Formula, Symmetry, Case, Method, out-of-plane strain normal to (112̄0) [%]
Pd4Au3Ag2Sn3, P-3m1, -1.2% biaxial strain in the (11-20) plane, DFT-r2SCAN, 1.458
ZrRuC, P-62m, +1.2% biaxial strain in the (11-20) plane, DFT-PBE, -0.890
Sc₂TaNbN₄, P3m1, +2.4% biaxial strain in the (11-20) plane, DFT-PBE, -1.289
magnesite (magnesium carbonate), R3̄c, +1.5% biaxial strain in the (11-20) plane, DFT-PBE, -0.752